- NbN (P-6m2, #187), Mo dissolved, rich limits set by the pure elements or spontaneous vacancies, ignoring other compounds: optB86b-vdW on r²SCAN geometries (remark: the same calculation in r2SCAN missed its lab check) equilibrium E$_{a}$ for Nb-vacancy-assisted diffusion from the ground-state site, Nb-rich 6.85 eV, Q (V_Nb mechanism, equilibrium, N-rich, from the most stable site) 4.18 eV